GaSb(110) clean surface, reaction In (adatom) + Ga (top layer) → In (top layer) + Ga (adatom) (incorporation of an adatom), 1.58 nm² supercell | r2SCAN+rVV10 (remark: not checked against measurements; includes a rearrangement of the surface) | E_incorp (negative if energetically favourable) 0.30 eV
clean GaSb(110), reaction Zn (adatom) + Ga (top layer) → Zn (top layer) + Ga (adatom) (incorporation of an adatom), 1.58 nm² cell | r2SCAN+rVV10 (remark: not checked against measurements; includes a rearrangement of the surface) | E_incorp (negative if energetically favourable) -0.20 eV
clean InAs(110), reaction Te (adatom) + As (top layer) → Te (top layer) + As (adatom) (incorporation of an adatom), 1.57 nm² cell | rev-vdW-DF2//r2SCAN+rVV10 (remark: not checked against measurements) | E_incorp (negative if energetically favourable) 0.09 eV